First-principles data

With DFT (r2SCAN), we obtain for a Ga substitutional on Zn in BeZn3Te4 in P-43m, #215 (site fraction 1/12) a lattice constant a of 6.026 angstrom, an average distance from the dopant site to its 4 nearest neighbors of 2.769 angstrom and a change in average atomic volume of 1.284 %.
Calculations on Sc2IrPt3 in R-3m, #166 with DFT-PBEsol yield a C33 of 359.8 GPa, a C44 of 80.12 GPa, a largest normal-mode wavenumber at the simulation cell's Brillouin-zone center of 268.9 cm⁻¹, a ν (Hill average) of 0.310, a polycrystalline longitudinal elastic wave velocity vl of 4.830 km/s and an aggregate shear-wave velocity VS of 2.535 km/s.